DFT results

baddeleyite-type hafnium oxide, (Lu_Hf + Si_Hf) complex, charge 0, spin 1/2, about C1 symmetry, nucleus: Si with 5 O at 1.67 to 1.84 Å, part of the defect, 2.95 Å from the atom with the most spin by HSE06 (remark: a lower, rearranged state exists) → net unpaired spin inside the atomic Voronoi polyhedron -0.004 electrons, local s-channel spin population (PAW-sphere projection) -0.002 electrons, local p-channel spin population (PAW-sphere projection) -0.004 electrons